First-principles data

amorphous In-Zn mixed oxide with a molar In-to-Zn ratio of 1:1, In atom (bonded to 6 O; 3.88 Å from the defect) at interstitial H (charge -1; as H on metal; nearest metals Zn at 1.8 Å, In at 1.9 Å, Zn at 2.0 Å, Zn at 3.0 Å and In at 3.1 Å) by HSE06 on r²SCAN geometries (remark: such values missed their lab check, which had only other elements; a learned potential made the glass; it may ionize in a larger cell; usually not the lowest form at this charge) → quadrupole coupling constant C_Q of ¹¹⁵In -131 MHz